DFT results

r2SCAN+rVV10 run on a shorted capacitor of wurtzite Al0.67Sc0.33N (0001) between Ti-ended TiN(111) electrodes, 8 cation planes thick, ordered alloy with zigzag chains of the rarer cation, rock-salt TiN strained to fit the film, abrupt single-domain model, with 1 N added for each outermost cation at its top interface, polarized toward the top interface, at the interface that the polarization points toward (remark: not checked against measurements; the electrode is strained by up to 5.6%) finished: areal density of contacts from the film's Sc to the electrode's Ti = 10.9 per nm², shortest length of contacts from the film's Sc to the electrode's Ti = 3.20 Å, mean length of contacts from the film's Sc to the electrode's Ti = 3.45 Å